Calculated properties

MgTi2O5(001) on a MoO3(100) substrate by r2SCAN+rVV10 with HSE06 band edges → valence band lineup (MgTi2O5 measured from MoO3) 2.29 eV, conduction band lineup (MgTi2O5 measured from MoO3) 3.54 eV
NiSi(011) contact to CdCl2(0001), lattice match 2 by r2SCAN+rVV10 with HSE06 band edges (remark: this method failed a lab check: a barrier's change between two metals on one substrate) → Schottky barrier Φn 0.452 eV, Schottky barrier Φp 4.41 eV
SrS(100) on a SrCuAs(10-10) substrate by r2SCAN+rVV10 with HSE06 band edges → valence band lineup (SrS measured from SrCuAs) -2.55 eV, conduction band lineup (SrS measured from SrCuAs) 0.344 eV
Th3N4(0001)/LuVO4(110) interface by r2SCAN+rVV10 → separation work 1.05 J/m^2, shortest distance across the interface 2.12 Å, interface dipole potential -0.802 eV
Ru on amorphous HfO2 by r2SCAN (remark: a learned potential made the glass; this method failed a lab check: effective work function on HfO₂) → effective gate work function φm,eff 4.47 eV
Ba2PCl(10-14)/SnO2(100) interface by r2SCAN+rVV10 → separation work 1.25 J/m^2, shortest distance across the interface 2.42 Å, interface dipole potential -2.81 eV
HfNF (space group P2_1/c, #14), partner: Cu(001) by r2SCAN+rVV10 → Wad on Cu(001) (r²SCAN+rVV10) 0.56 J/m^2, Wad/W_coh with Cu(001) (r²SCAN+rVV10) 0.14, interface energy with Cu(001) (r2SCAN+rVV10) 2.64 J/m^2
Ho(10-11)/hexagonal Si3N4(10-10) interface by r2SCAN+rVV10 → shortest distance across the interface 2.24 Å, interface dipole potential -1.49 eV
Fm-3m SrF2(111) on P4/mmm K2PdCl4(100) by r2SCAN+rVV10 → separation work 0.196 J/m^2, shortest distance across the interface 2.71 Å, interface dipole potential 0.769 eV
Au(110)/BeTe(110) interface by r2SCAN+rVV10 (remark: this method failed a lab check: work of separation) → separation work 0.975 J/m^2
cubic ZnS(110) on a Si(110) substrate by r2SCAN+rVV10 with HSE06 band edges → valence band lineup (ZnS measured from Si) -1.61 eV, conduction band lineup (ZnS measured from Si) 0.676 eV [measured: the interface of Si with ZnS: valence band offset = 0.7 eV (in size, (111) face)]
CsCl(110)/Bi2O2Te(103) interface by r2SCAN+rVV10 → separation work 0.392 J/m^2, shortest distance across the interface 3.14 Å, interface dipole potential -0.998 eV